According to r²SCAN, a (101)-oriented surface of orthorhombic Zr₃N₄ (zirconium(IV) nitride) (space group Pnma) has a surface energy σ of 1.71 J m-2.
According to r2SCAN+rVV10, the (10-10) surface of CaGa15Sb15Te (space group R3m) (remark: perhaps lowered by a distortion) has a surface energy σ of 0.74 J m-2.
According to r²SCAN, the (121) surface of La2Pd3Ge5 (space group Ibam) has a surface energy σ of 1.09 J m-2.
According to r²SCAN, the (11-20) surface of MgO (space group P63/mmc) has a surface energy σ of 2.29 J m-2. In experiments on MgO (Fm-3m), the mean surface energy is 1 J/m² (298 K).
According to r²SCAN, tetragonal FeCoNi₂(111) surface (space group P4/mmm) has a surface energy σ of 2.38 J m-2.
According to r²SCAN, orthorhombic Sc₂ZrGe₃(120) surface (space group Pnma) has a surface energy σ of 1.17 J m-2.
At the r²SCAN level, the (110) surface of Nb2MoO8 (space group Cm) shows a surface energy σ of 0.69 J m-2.
At the r²SCAN level, monoclinic Y₂CdGa₃Ge(001) surface (space group P2₁/m) (same facet, different termination) shows a surface energy σ of 0.82 J m-2.
According to r²SCAN, cubic K₇Na(111) surface (space group Fm3̄m) has a surface energy σ of 0.12 J m-2.
At the r²SCAN level, monoclinic TiSi₂O₆(112̄) surface (space group C2/c) shows a surface energy σ of 1.44 J m-2.
According to r²SCAN, monoclinic Ta₂WN₅(010) surface (space group C2/m) has a surface energy σ of 1.25 J m-2.
According to r²SCAN, CrB-type HfAl(112) surface has a surface energy σ of 2.00 J m-2.
At the r2SCAN+rVV10 level, the (011) surface of CaP2O6N2H6 (space group P21/c) shows a surface energy σ of 0.64 J m-2.
At the r²SCAN level, rhombohedral LiBaSnTaO₆(011̄2) surface (space group R3) shows a surface energy σ of 1.05 J m-2.
According to r²SCAN, the (1-10) surface of Mn11Fe2Co25 (space group P-1) has a surface energy σ of 2.63 J m-2.
At the r²SCAN level, rhombohedral Zr₄V₂W₃Re₃(101̄4) surface (space group R3̄m) shows a surface energy σ of 3.06 J m-2.